Computed values

DFT-PBE run on Cd2Hg6SSeTe6 (Pm) finished: ΔE_f = -0.22 eV/atom
DFT-PBE run on Mg2Zn2SiGeO8 (Imm2) finished: ΔE_f = -2.13 eV/atom
LAK run on ScIn2Al3N6 (P31m) (remark: doubtful: it includes the strain energy of another functional's geometry) finished: ΔE_f = -1.03 eV/atom
DFT-PBE run on Nb2FeNiS2 (Pm) (remark: doubtful) finished: ΔE_f = -0.42 eV/atom